Simulation summary

An O atom (bonded to 2 In and 1 Ga at 1.87 to 2.13 Å) in amorphous In-Ga-Zn-O (In:Ga:Zn = 3:2:1) (pristine, quenched model 3) was studied in r²SCAN with semicore states (remark: such values missed their lab check; a learned potential made the glass), where its ¹⁷O quadrupole coupling C_Q (eQV_zz/h) equals 5.99 MHz.

Within LAK on r²SCAN geometries, an O atom (bonded to 3 Ga at 1.84 to 2.02 Å) in amorphous In-Ga-O with In:Ga = 1:5 (pristine, quenched model 7) (remark: such values missed their lab check; a learned potential made the glass) is found to have a ¹⁷O quadrupole coupling C_Q (eQV_zz/h) of 4.39 MHz.

Within LAK on r²SCAN geometries, an O atom (bonded to 3 Ga; 2.40 Å from the defect) at an O vacancy (charge +2; the missing O was bonded to 3 Ga; nearest metals Ga at 1.9 Å, Ga at 2.6 Å, Ga at 2.8 Å, Ga at 3.0 Å and Ga at 3.0 Å) in amorphous Ga-Zn oxide (Ga:Zn = 5:1) (remark: such values missed their lab check; a learned potential made the glass; includes a lasting rearrangement of the glass) is found to have a ¹⁷O quadrupole coupling C_Q (eQV_zz/h) of 3.58 MHz.

Within LAK on r²SCAN geometries, an O atom (bonded to 2 Ga and 1 Zn at 1.85 to 1.91 Å) in amorphous Ga-Zn oxide (Ga:Zn = 1:1) (defect-free, quenched sample 4) (remark: such values missed their lab check; a learned potential made the glass) is found to have a ¹⁷O quadrupole coupling C_Q (eQV_zz/h) of 5.05 MHz.

An O atom (bonded to 2 In and 1 Ga at 1.94 to 2.12 Å) in amorphous In-Ga-Zn oxide (In:Ga:Zn = 3:1:1) (defect-free, quenched sample 7) was studied in LAK on r²SCAN geometries (remark: such values missed their lab check; a learned potential made the glass), where its ¹⁷O quadrupole coupling C_Q (eQV_zz/h) equals 3.63 MHz.

Within r2SCAN, an O atom (bonded to 2 In, 1 Ga and 1 Zn; 2.97 Å from the defect) at an O vacancy holding one H (charge -1; as H on metal; the missing O was bonded to 2 In and 2 Zn; nearest metals In at 2.0 Å, Zn at 2.0 Å, In at 2.1 Å, Zn at 2.3 Å and Ga at 3.4 Å) in amorphous In-Ga-Zn-O (In:Ga:Zn = 2:1:2) (remark: such values missed their lab check; a learned potential made the glass; it may ionize in a larger cell; metals trap two of the electrons, and in HSE06 such forms are almost never as stable as charge +1) is found to have a ¹⁷O quadrupole coupling C_Q (eQV_zz/h) of 1.71 MHz and an EFG asymmetry parameter η of 0.73.

Within LAK on r²SCAN geometries, an O atom (bonded to 3 In at 2.00 to 2.12 Å) in amorphous In-Zn-O with In:Zn = 5:1 (pristine, quenched model 5) (remark: such values missed their lab check; a learned potential made the glass) is found to have a ¹⁷O quadrupole coupling C_Q (eQV_zz/h) of 4.90 MHz.

An O atom (bonded to 2 In and 1 Ga; 2.89 Å from the defect) at an O vacancy with one H 2.1 Å away (charge -1; as H on metal; the missing O was bonded to 3 Ga; the metals nearest to the vacant site are Ga at 1.7 Å, In at 1.7 Å, Ga at 2.7 Å, Ga at 3.3 Å and Ga at 3.4 Å) in amorphous In-Ga-O with In:Ga = 1:1 was studied in HSE06 on r²SCAN geometries (remark: such values missed their lab check; a learned potential made the glass; metals trap two of the electrons, and in HSE06 such forms are almost never as stable as charge +1; includes a lasting rearrangement of the glass), where its ¹⁷O quadrupole coupling C_Q (eQV_zz/h) equals 5.79 MHz.

Within r2SCAN, an O atom (bonded to 1 In and 3 Zn; 2.73 Å from the defect) at interstitial H (charge -1; as H on metal; nearest metals Zn at 1.5 Å, Zn at 1.8 Å, Zn at 2.1 Å, Zn at 2.7 Å and Zn at 3.1 Å) in amorphous In-Zn-O with In:Zn = 1:3 (remark: such values missed their lab check; a learned potential made the glass; usually not the lowest form at this charge) is found to have a ¹⁷O quadrupole coupling C_Q (eQV_zz/h) of -1.84 MHz and an EFG asymmetry parameter η of 0.77.

Within LAK on r²SCAN geometries, an O atom (bonded to 2 Ga and 2 Zn; to 2 Ga and 1 Zn without the defect; 3.67 Å from the defect) at interstitial H (charge -1; as H on metal; nearest metals Ga at 1.7 Å, Zn at 1.7 Å, Ga at 2.6 Å, Zn at 2.9 Å and Zn at 3.3 Å) in amorphous Ga-Zn-O with Ga:Zn = 1:2 (remark: such values missed their lab check; a learned potential made the glass; usually not the lowest form at this charge) is found to have a ¹⁷O quadrupole coupling C_Q (eQV_zz/h) of -2.56 MHz.

Within r²SCAN with semicore states, an O atom (bonded to 2 In and 2 Ga at 1.89 to 2.28 Å) in amorphous In-Ga-O with In:Ga = 2:1 (pristine, quenched model 3) (remark: such values missed their lab check; a learned potential made the glass; the sign means little, as η is near 1) is found to have a ¹⁷O quadrupole coupling C_Q (eQV_zz/h) of -2.61 MHz.

Within LAK on r²SCAN geometries, an O atom (bonded to 2 Ga and 1 Zn; 3.48 Å from the defect) at an O vacancy holding two H (charge +2; as one H on metal and a hydroxyl; the missing O was bonded to 2 Ga and 1 Zn; nearest metals Zn at 1.7 Å, Ga at 1.8 Å, Ga at 3.1 Å, Ga at 3.3 Å and Ga at 3.3 Å) in amorphous Ga-Zn-O with Ga:Zn = 2:1 (remark: such values missed their lab check; a learned potential made the glass; includes a lasting rearrangement of the glass) is found to have a ¹⁷O quadrupole coupling C_Q (eQV_zz/h) of 4.75 MHz.

Within r²SCAN with semicore states, an O atom (bonded to 4 In at 2.08 to 2.36 Å) in a-In₂O₃ (pristine, quenched model 5) (remark: such values missed their lab check; a learned potential made the glass) is found to have a ¹⁷O quadrupole coupling C_Q (eQV_zz/h) of -3.33 MHz.

An O atom (bonded to 3 In and 1 Zn; 2.89 Å from the defect) at interstitial H (charge -1; as a hydroxyl; nearest metals In at 2.6 Å, In at 2.7 Å, In at 2.8 Å, Zn at 3.2 Å and In at 3.2 Å) in amorphous In-Ga-Zn-O (In:Ga:Zn = 4:1:1) was studied in HSE06 on r²SCAN geometries (remark: such values missed their lab check; a learned potential made the glass; it may ionize in a larger cell; metals trap two of the electrons, and in HSE06 such forms are almost never as stable as charge +1), where its ¹⁷O quadrupole coupling C_Q (eQV_zz/h) equals -2.52 MHz.

An O atom (bonded to 3 Zn; 2.74 Å from the defect) at an O vacancy with two H 4.3 Å away (charge 0; as two H on metals; the missing O was bonded to 4 In; the metals nearest to the vacant site are In at 2.2 Å, In at 2.7 Å, In at 2.7 Å, In at 2.9 Å and Zn at 3.0 Å) in amorphous In-Zn-O with In:Zn = 1:2 was studied in LAK on r²SCAN geometries (remark: such values missed their lab check; a learned potential made the glass; includes a lasting rearrangement of the glass), where its ¹⁷O quadrupole coupling C_Q (eQV_zz/h) equals 4.20 MHz.

Within HSE06 on r²SCAN geometries, an O atom (bonded to 1 In, 1 Ga and 2 Zn; 3.30 Å from the defect) at an O vacancy (charge 0; the missing O was bonded to 1 In, 1 Ga and 1 Zn; nearest metals Ga at 1.7 Å, Zn at 1.7 Å, In at 2.9 Å, Ga at 3.1 Å and Ga at 3.2 Å) in amorphous In-Ga-Zn-O (In:Ga:Zn = 1:2:1) (remark: such values missed their lab check; a learned potential made the glass; includes a lasting rearrangement of the glass) is found to have a ¹⁷O quadrupole coupling C_Q (eQV_zz/h) of 2.56 MHz.